Os (space group P6_3/mmc), free-standing (0001) nanofilm (thickness 0.65 nm), 3 atomic layers, with 7.7 O atoms/nm² adsorbed in an ordered layer on the top face / PBEsol on rescaled r²SCAN geometries (remark: not checked against measurements) / adsorption energy per O atom relative to ½ O2 (negative = bound, no ZPE) -2.56 eV
TaP (space group I4_1md), free-standing (001) nanofilm (thickness 0.57 nm), 4 atomic layers, unlike faces with the top one Ta-terminated, with 9 O atoms/nm² adsorbed in an ordered layer on the top face / PBEsol on rescaled r²SCAN geometries (remark: not checked against measurements) / adsorption energy per O atom relative to ½ O2 (negative = bound, no ZPE) -4.74 eV
NbP (space group I4_1md), free-standing (112) nanofilm (thickness 0.66 nm), 6 atomic layers, unlike faces with the top one Nb-terminated, with 3.4 O atoms/nm² adsorbed in an ordered layer on the top face / r2SCAN (remark: not checked against measurements; for the clean film: magnetic here, unlike the bulk, perhaps spuriously) / adsorption energy per O atom relative to ½ O2 (negative = bound, no ZPE) -4.15 eV